First-principles data

Formula, Method, r(C···H) of the scissile bond in the transition structure [Å], "Transition-state imaginary-mode wavenumber with immobile slab atoms, sign dropped [cm^-1]", net QTAIM charge on the adsorbate in the transition state [e], ΔE_ZPE‡ for the forward reaction [eV]
C2H6* → C2H5* + H* on the Si-terminated NbSi2(10-12) surface, rev-vdW-DF2, 1.70, 616, -0.58, -0.15